DFT-r2SCAN gives O_i in a-In-Ga-Zn-O (In:Ga:Zn = 5:1:6) (at a site where it rests at charge 0 as a peroxide ion, with O bonded to In at 2.20 Å, In at 2.28 Å, In at 2.55 Å, and O bonded to In at 2.23 Å, In at 2.28 Å, Zn at 2.40 Å) (remark: a learned potential made the glass; not checked against measurements, and a related check on crystals missed; a single hole may be bound too weakly; one site in one model; includes a lasting rearrangement of the glass) a charge-state transition level (−/2−) under the CBM of 0.97 eV and a charge-state transition level (−/2−) referenced to the VBM of 0.14 eV. DD-PBE0 gives O-site vacancy in 1:1 In:Ga amorphous oxide (cation atomic ratio) (180-atom sample no. 2) (remark: a learned potential made the glass; not checked against measurements; corrected for the glass's own relaxation) a trap depth below EC of the (+2/0) level, with the energetically preferred site taken for each charge of 0.21 eV. HSE06 (relaxed in HSE06) predicts that O-site vacancy in 1:2 In:Ga amorphous oxide (cation atomic ratio) (180-atom sample no. 2) (remark: a learned potential made the glass; not checked against measurements; the RPA puts such levels lower in energy; corrected for the glass's own relaxation) has a trap depth below EC of the (+2/0) level, with the energetically preferred site taken for each charge of 0.04 eV. HSE06 (relaxed in HSE06) gives interstitial H in amorphous In-Ga-Zn oxide (In:Ga:Zn = 3:2:1) (174-atom sample no. 1) (remark: a learned potential made the glass; not checked against measurements; the RPA puts such levels lower in energy) a depth of the (+1/-1) level below the conduction band edge with each charge state at its most stable site and only the hydride counted at -1 of -0.85 eV and a trap depth below EC of the (+1/-1) level, with the energetically preferred site taken for each charge of -0.47 eV. DFT-HSE06 gives O at an interstitial site in a-Ga2O3 (at a site where it rests at charge 0 as a peroxide ion, with O bonded to Ga at 1.97 Å, Ga at 1.98 Å, and O bonded to Ga at 1.94 Å, Ga at 1.95 Å) (remark: a learned potential made the glass; not checked against measurements, and a related check on crystals missed; a single hole may be bound too weakly; one site in one model) a charge-state transition level (0/−) under the CBM of 1.28 eV, a charge-state transition level (−/2−) under the CBM of 1.87 eV, a charge-state transition level (0/−) referenced to the VBM of 2.30 eV and a charge-state transition level (−/2−) referenced to the VBM of 1.71 eV. HISS predicts that interstitial H in amorphous In-Ga-Zn oxide (In:Ga:Zn = 1:3:6) (154-atom sample no. 5) (remark: a learned potential made the glass; not checked against measurements) has a depth of the (+1/-1) level below the conduction band edge with each charge state at its most stable site and only the hydride counted at -1 of -0.35 eV and a trap depth below EC of the (+1/-1) level, with the energetically preferred site taken for each charge of -0.35 eV. HSE06 (relaxed in HSE06) predicts that the O-site N dopant in a-InGaZnO4 (mean over sites) (remark: a learned potential made the glass; not checked against measurements, and a related check on crystals missed) has a charge-state transition level (+/0) under the CBM of 1.04 eV, a charge-state transition level (0/−) under the CBM of 0.87 eV, a charge-state transition level (+/−) referenced to the VBM of 1.58 eV, a charge-state transition level (+/0) referenced to the VBM of 1.50 eV and a charge-state transition level (0/−) referenced to the VBM of 1.67 eV. DFT-HSE06 gives N_O in amorphous In-Ga-Zn-O (In:Ga:Zn = 10:1:1) (at an O site originally bonded to In at 2.11 Å, In at 2.18 Å, In at 2.20 Å, In at 2.44 Å) (remark: a learned potential made the glass; not checked against measurements, and a related check on crystals missed; the RPA puts such levels lower in energy; one site in one model) a charge-state transition level (+/−) under the CBM of 0.12 eV. DD-PBE0 gives F_O in amorphous Ga-Zn oxide (Ga:Zn = 1:2) (at an O site originally bonded to Ga at 1.82 Å, Zn at 1.92 Å, Zn at 1.99 Å) (remark: a learned potential made the glass; not checked against measurements; one site in one model; includes a lasting rearrangement of the glass) a charge-state transition level (+/−) under the CBM of -0.17 eV. HISS predicts that an O vacancy in amorphous Ga-Zn oxide (Ga:Zn = 1:5) (mean over samples) (remark: a learned potential made the glass; not checked against measurements) has a trap depth below EC of the (+2/0) level, with the energetically preferred site taken for each charge of 0.38 eV. HISS gives interstitial O in amorphous In-Zn oxide (In:Zn = 5:1) (at a site where it rests at charge 0 as a peroxide ion, with O bonded to Zn at 1.95 Å, In at 2.36 Å, and O bonded to Zn at 2.12 Å, In at 2.15 Å) (remark: a learned potential made the glass; not checked against measurements, and a related check on crystals missed; a single hole may be bound too weakly; one site in one model) a charge-state transition level (0/−) under the CBM of -0.12 eV, a charge-state transition level (−/2−) under the CBM of 1.47 eV, a charge-state transition level (0/−) referenced to the VBM of 2.94 eV and a charge-state transition level (−/2−) referenced to the VBM of 1.34 eV. DD-PBE0 predicts that O interstitial in an amorphous Ga-Zn mixed oxide (Ga:Zn = 5:1 by moles of metal) (at a site where it rests at charge 0 as a peroxide ion, with O bonded to Ga at 1.90 Å, Ga at 2.23 Å, Zn at 2.36 Å, and O bonded to Ga at 1.96 Å, Ga at 2.08 Å) (remark: a learned potential made the glass; not checked against measurements, and a related check on crystals missed; a single hole may be bound too weakly; one site in one model) has a charge-state transition level (0/−) under the CBM of 2.00 eV, a charge-state transition level (−/2−) under the CBM of 2.75 eV, a charge-state transition level (0/−) referenced to the VBM of 2.95 eV and a charge-state transition level (−/2−) referenced to the VBM of 2.20 eV.